{"compound": "zinc-blende GeSi", "space_group": "F-43m", "system": "interstitial Cr", "method": "HSE06", "nearest-neighbour Cr–Si distance, charge state +1 [Å]": 2.49, "nearest-neighbour Cr–Si distance, charge state 0 [Å]": 2.43}
{"compound": "gas-phase reaction AlH2Cp → AlHCp + H", "method": "a collision-limit estimate on ωB97M(2)//PBE0-D3(BJ) with Lindemann falloff", "remark": "not checked against measurements", "log10 of the upper-bound rate coefficient in s⁻¹ (300 °C, 100 Pa N2 buffer gas)": -13.8}
{"compound": "a free-standing (001) film of 6 cation layers cut from polar orthorhombic (Pca21) HfO2", "system": "polar axis c, bare, faces named by its polarization as cut", "method": "one-shot HSE06 on r²SCAN+rVV10 orbitals and geometries", "remark": "not checked against measurements; the film left that phase as it relaxed, and what it became depends on the search", "surface excess energy per unit area relative to the parent crystal, averaged over both sides [J/m²]": 1.383, "energy measured from that of the bulk P21/c monoclinic structure [meV per cation]": 448.7}
{"compound": "gas-phase reaction SnCl3Br → SnCl2Br + Cl", "method": "a collision-limit estimate on ωB97M(2)//PBE0-D3(BJ)", "remark": "not checked against measurements", "log10(k∞,max/s⁻¹) at 200 °C": -21.0, "log10(k∞,max/s⁻¹) at 300 °C": -14.3, "log10(k∞,max/s⁻¹) at 400 °C": -9.6}
{"compound": "CuMg2", "space_group": "Fddd, orthorhombic", "system": "(100) top surface, current in that plane and perpendicular to [010], single crystal with fully diffuse surfaces, with a the shortest axis and c the longest", "method": "r²SCAN + a Boltzmann size-effect model", "remark": "not checked against measurements; its bulk resistivity comes from a calculation that missed its lab check", "line resistivity at 295 K (5 nm CD, aspect ratio 1) [μΩ-cm]": 47.4, "line resistivity at 295 K (10 nm CD, aspect ratio 1) [μΩ-cm]": 27.3, "line resistivity at 295 K (20 nm CD, aspect ratio 1) [μΩ-cm]": 17.1}
{"compound": "amorphous Al2O3 film surface with an areal OH density of 7.2/nm²", "system": "Mo(CO)6 adsorbed on a full inhibitor layer of benzotriazole (bound by benzotriazole + OH* → C6H4N3* + H2O; 3.6 per nm²), less one molecule per cell,, 1.11 nm² cell", "method": "transition-state theory on r²SCAN+rVV10", "remark": "not checked against measurements; one patch of a glass that a learned potential made; the slab has a lower form; with estimated vibrations", "Arrhenius parameter Ea of molecular desorption at 250 °C [eV]": 0.61, "log10 of the pre-exponential for desorption of the adsorbed molecule without reaction, in s⁻¹, at 250 °C": 16.4, "log10[k_des,mol (s⁻¹)] at 150 °C": 9.2, "log10[k_des,mol (s⁻¹)] at 250 °C": 10.6, "log10[k_des,mol (s⁻¹)] at 350 °C": 11.5}
{"compound": "H2O* → OH* + H* on Rh(111) precovered with 7.9 O/nm²", "system": "1.01 nm² cell", "method": "r²SCAN+rVV10//rev-vdW-DF2", "remark": "the same calculation in rev-vdW-DF2 missed its lab check on clean surfaces' barriers; the layer rearranges into a higher form than its reference, and a lower one may exist; the barrier may be too high, as the path starts above the reactants' lowest state; the search may have missed a lower arrangement of the layer; the slab's lower magnetic state isn't used", "transition-state energy relative to the adsorbed reactant [eV]": 2.19, "transition-state energy relative to the separately adsorbed products [eV]": 1.30}
{"compound": "the reaction MoO(CH3)Cl3* → MoOCl3* + CH3* on Mo(111)", "method": "harmonic transition-state theory on RPBE//rev-vdW-DF2", "remark": "only an estimate, as no saddle converged; a reactant or product has no intact minimum; further bonds break past the saddle", "lg(k_fwd/s⁻¹) at 200 °C": 5.2, "lg(k_fwd/s⁻¹) at 300 °C": 6.9, "lg(k_fwd/s⁻¹) at 400 °C": 8.0}
{"compound": "amorphous In-Zn-O with In:Zn = 1:3", "system": "Zn atom (bonded to 4 O; 3.85 Å from the defect) at an O vacancy holding two H (charge 0; as two H on metals; the missing O was bonded to 1 In and 3 Zn; nearest metals Zn at 1.9 Å, Zn at 2.1 Å, Zn at 2.2 Å, In at 2.3 Å and Zn at 3.0 Å)", "method": "r²SCAN", "remark": "not checked against measurements; a learned potential made the glass; with the core hole its sign may differ", "initial-state Zn 1s core-level shift (CLS) from the mean Zn binding energy in the defect-free film [eV]": 0.04, "initial-state ΔBE(Zn 1s) vs. the same atom without the defect [eV]": 0.05}
{"compound": "the reaction Ta(NH3)Cl4* → TaCl4* + NH3* on N-terminated ε-TaN(10-11)", "method": "RPBE//rev-vdW-DF2", "remark": "this method puts whole depositions too far uphill", "reaction energy E_rxn, non-interacting separate adsorbates [eV]": -0.75}
{"compound": "Sc_Al–V_N pair at the 180° (10-10) DW in wurtzite-phase AlN", "system": "the zigzag inversion boundary IDB*, charge +1, defect at (0.333, 0.667, 0) and (-0.333, 0.333, 0) of the non-polar parent's cell, one defect per 185 Å² of wall, wall moving held flat", "method": "r²SCAN on r²SCAN+rVV10 geometries", "remark": "not checked against measurements", "clean-wall barrier for an equal wall area [eV]": 6.017}
{"compound": "Ga_BV_N in an unsupported honeycomb BN monolayer (h-BN)", "method": "rev-vdW-DF2", "remark": "a lower bound, as the guest's own compounds aren't counted; not checked against measurements", "E^f[D^0] at the B-rich limit, with solid Ga as the Ga reservoir [eV]": 5.63, "E^f[D^0] at the N-rich limit, with solid Ga as the Ga reservoir [eV]": 5.63}
{"compound": "2×1 (001) face of Si with hydrogen on the spectator sites and one dimer made up of the first atom and one C atom", "system": "reaction Cl* + H* → HCl(g) (recombinative desorption) at neighbouring atoms of two dimers in one row (Si-Cl and Si-H), 2.36 nm² cell", "method": "transition-state theory on HSE06-D3(BJ)//r²SCAN+rVV10", "remark": "r2SCAN+rVV10 missed its lab check on barriers; a state with two lone dangling bonds may have a lower, spin-polarized form; the saddle may be that of another motion", "log k (base 10, s⁻¹), 400 °C": -8.9, "log k (base 10, s⁻¹), 600 °C": -3.4, "log k (base 10, s⁻¹), 800 °C": 0.1, "log k (base 10, s⁻¹), 1000 °C": 2.4}
{"compound": "Hf0.5Zr0.5O2 (Pca2₁) doped with Ge at 6.25% of the cation sublattice", "system": "(111) film at -2% biaxial strain, one quasi-random Hf15Zr15Ge2O64 cell", "method": "r²SCAN+rVV10", "average AIM (Bader) charge of Ge [e]": 2.53, "average AIM (Bader) charge of Hf [e]": 2.72, "average AIM (Bader) charge of Zr [e]": 2.69, "average AIM (Bader) charge of O [e]": -1.35}
{"compound": "WO3", "space_group": "P21/c", "system": "interstitial P", "method": "r²SCAN with HSE06 band edges", "remark": "a lower state may be missing; a charge may not be stable; a further charge may be stable", "maximum stable charge state, q_max [e]": 5}
{"compound": "otherwise uncovered silicon (001) surface with 2×1 periodicity", "system": "reaction AsH* → As* + H* (decomposition of an adsorbed fragment; the group's H moves to a surface Si atom that is two bonds from its site) bridging the two atoms of one dimer (Si and Si), 2.36 nm² cell", "method": "RPBE//r²SCAN+rVV10", "remark": "r2SCAN+rVV10 missed its lab check on barriers; a spin crossing wasn't calculated; the path was followed in a higher electronic state", "activation energy [eV]": 0.73}